Calculations on the reaction O-H* + Sn(tBu)(NMe2)3 → O-Sn(tBu)(NMe2)2* + HNMe2 (first ligand exchange) on hydroxylated α-phase Al₂O₃(0001) at 15.3 bridging OH per nm² (1.37 nm² surface cell) with transition-state theory on HSE06-D3(BJ)//r2SCAN+rVV10 (remark: r2SCAN+rVV10 missed its lab check on barriers; a lower path may exist) yield a log10 of the rate constant (s⁻¹) for reaction from the adsorbed state at 100 °C of -0.1, a log10 of the rate constant (s⁻¹) for reaction from the adsorbed state at 200 °C of 2.5, a log10 of the rate constant (s⁻¹) for reaction from the adsorbed state at 300 °C of 4.2 and a log10 of the rate constant (s⁻¹) for reaction from the adsorbed state at 400 °C of 5.4.